DFT results

We ran HSE06+D3 on a freestanding sheet of trigonal PbZnTe2 [P3m1] (1 layer) and found that its calculated band gap is 1.90 eV. When the (100) face of tetragonal BaVNiAs2 [I-4m2] (4.0 Å film) is calculated with DFT (PBEsol), the maximum spin magnetic moment on a single atom is 1.055 Bohr magnetons. When the (10-10) face of hexagonal zirconium(II) oxide [P-62m] (7.6 Å film) is calculated with HISS, the mean density of states in a window of roughly ±0.2 eV centred on E_F is 0.366 states/eV per atom. When the (101) face of tetragonal Y2ScGe2 [P4/mbm] (9.1 Å film) is calculated with r2SCAN+D3(BJ), the mean density of states in a window of roughly ±0.2 eV centred on E_F is 0.715 states/eV per atom. When orthorhombic Sc3Mn2CuPb3 [Amm2] is calculated with PET-OMat-S (machine-learned potential), the mean atomic volume is 21.0 Å^3/atom. When Ti5Ni3 [Im-3m] is calculated with DFT (r2SCAN), the longitudinal wave velocity of the polycrystalline aggregate is 5.380 km/s, the transverse elastic wave velocity in the polycrystal is 1.847 km/s and the Θ_D (elastic) is 259.4 K. We ran DFT (r2SCAN) on a Cr-on-B substitution (site 2 of 4) in orthorhombic B3Si [Imma] (1 in 24) and found that its substitution energy is 3.96 eV. We ran DFT (PBEsol) on CaTi2O4-type ferrous chromite and found that its mean density of states in a window of roughly ±0.4 eV centred on E_F is 0.451 states/eV per atom and its maximum spin magnetic moment on a single atom is 3.343 Bohr magnetons.